Calculated properties

compound & symmetry & system & functional & remark & result & observed \\
\hline
Pb₂V₃O₉(010) surface & Cc & - & r2SCAN+U & - & E_surf 0.48 J/m2 & - \\
spinel MgGa2O4 & Fd-3m & - & r2SCAN & - & ρ 5.20 g cm⁻³; formation energy ΔE_cp relative to the most competing phases 21 meV/atom; cohesive energy 5.03 eV/atom & density 5.298 g/cm³ (spinel, X-ray density) \\
Al₃₁Ge₁₆BiS₁₆ & P2 & - & r2SCANh & - & formation enthalpy -0.50 eV/atom & - \\
isoferroplatinum (FePt₃) & - & - & r2SCAN & - & net magnetization 0.00 μB/atom & FePt3 (disordered fcc, Fm-3m): saturation moment per atom 1 μB (disordered by cold working, low temperature) \\
manganese metagermanate (MnGeO₃) & C2/c & (110) surface & r2SCAN+U & - & E_surf 0.76 J/m2 & - \\
FeCo₂Al₂ & I4/mmm & - & r2SCAN & - & shear elastic modulus 99 GPa; modulus of elasticity in tension 247 GPa & - \\
HfRh₂Au & P4/mmm & - & r2SCAN & - & volume 15.8 Å3/atom & - \\
BiSc3Te2 & R-3m & - & r2SCAN & - & formation enthalpy -1.18 eV/atom & - \\
Pb3TiO6 & Cmc21 & - & r2SCAN & - & theoretical min. direct gap 1.54 eV & - \\
Cs₂PbTe₃(101) surface & Pnma & - & r2SCAN+rVV10 & - & E_surf 0.22 J/m2 & - \\
CaV₃O₈ & C2/m & - & HSE06 & - & formation enthalpy -2.65 eV/atom & - \\
Zr₃NbC₂N₂(01-18) surface & R-3m & - & r2SCAN & on (01−18), N next to Zr, H to N and Zr & kinetic barrier to dissociation of surface-bound NH₃ with the r2SCAN meta-GGA 0.81 eV; transition-state (TS) energy for NH₃ splitting at the r2SCAN level -0.041 eV & - \\